Calculations on wurtzite GaN with Li on 4.17% of the cation sites and Zr on 8.33% of the cation sites (stress-free, one quasi-random Ga42Zr4Li2N48 cell) with DFT-LDA (remark: the same calculation in r2SCAN+rVV10 missed its lab check) yield an ε_∞ perpendicular to c of 5.97 and an extraordinary component of the high-frequency dielectric tensor, E ∥ c of 6.17.
Calculations on the reaction N-AlMe2* + NH3 → N-AlMe(NH2)* + CH4 (co-reactant's ligand exchange; following N-H* + AlMe3 → N-AlMe2* + CH4; the grafted Al is bonded to one N and two NH2 of the surface) on β-Si3N4(0001) with mixed NH2 (6.0 per nm²) and NH (6.0 per nm²) termination (1.50 nm² surface cell) with transition-state theory on rev-vdW-DF2//r2SCAN+rVV10 (remark: r2SCAN+rVV10 missed its lab check on barriers) yield a log10 of the rate constant in s⁻¹ from the adsorbed state at 300 °C of -1.5 and a log10 of the rate constant in s⁻¹ from the adsorbed state at 400 °C of 0.5.
Calculations on the reaction Si-O + H2 → Si-H + H-O of one molecule with one Si-O bond in a-SiO2 (1 OH per 6 Si, Si36O75H6 supercell) (one bond chosen as representative, 1.62 Å long, coordination 4 O at the attacked Si and 2 Si at the leaving O, angle at that O 131°) with r2SCAN on r2SCAN+rVV10 geometries (remark: not checked against measurements; the glass is a bond-switching model) yield a ΔE(free molecule + empty glass → pre-reaction complex) of 0.53 eV.
With PBE0-D3(BJ), we obtain for gaseous SnH2(NMe3) a Sn-H bond length (central atom to ligand) of 1.782 Å, a Sn-N bond length (central atom to ligand) of 2.379 Å, an IAO partial charge of the central Sn atom of 0.14 e and a net Bader charge on the Sn center of 0.79 e.